crystal & system & theory & remark & result \\
\hline
O vacancy with added Cl near the Al$_2$SiO$_5$/GaN(0001) interface & interface 1 between GaN (Ga face, (0001)) and amorphous Al$_2$SiO$_5$, 0.8 Å into the Al$_2$SiO$_5$ & HSE06 hybrid DFT & one site in one model; not checked against measurements & binding energy (positive if bound) relative to a free Cl atom (charge +1 before and after) 3.50 eV; binding energy (positive if bound) relative to a free Cl atom (Fermi level at the CBM of GaN) 3.02 eV \\
a regular Si-Si bond with added Cl near the interface of SiO2 on Si(001) (model 3) & 1.6 Å into the Si from interface 1 & HSE06 hybrid DFT & one site in one model; the passivant doesn't stay bonded at the defect; the defect moves or rebonds away from this site; not checked against measurements & binding energy (positive if bound) relative to a free Cl atom (charge +1 before and after) 2.66 eV; binding energy (positive if bound) relative to a free Cl atom (Fermi level at the VBM of Si) 1.67 eV \\